Computed values

Compound, Case, Method, Remark, E_TS relative to neutral site + HCl(g) [eV]
ordinary C–C bond in the vicinity of the interface of SiO₂ with the polar surfaces of 4H-SiC (model 4), "1.1 Å into the 4H-SiC from interface 1, the Si face, (0001), of 4H-SiC against SiO2, total charge 0, reaction: C-C + HCl → C-Cl + H-C", HISS, "one path at one site in one model; more than one step, with one saddle converged; not checked against measurements", 5.57
regular Si-Si bond near the Si(001)/SiO₂ interface (nitrided SiO₂), "1.2 Å into the Si from interface 1, total charge 0, reaction: Si-Si + HCl → Si-Cl + H-Si", HISS, "one path at one site in one model; a route with other bond changes is lower; more than one step, with one saddle converged; not checked against measurements", 1.94
"unbroken, regular In-O bond in the vicinity of the a-SiO₂-on-a-InGaZnO₄ interface (model no. 2)", "0.4 Å into the amorphous SiO2 from interface 1, total charge 0, reaction: among the atoms of In-O + HCl, a step that breaks In-O, In-O and In-O and forms In-O, In-O, In-Cl and Zn-O", HISS, "one path at one site in one model; a more direct path may be much lower; an end point may not be fully relaxed; may include a change elsewhere in the stack; more than one step, with one saddle converged; not checked against measurements", 1.63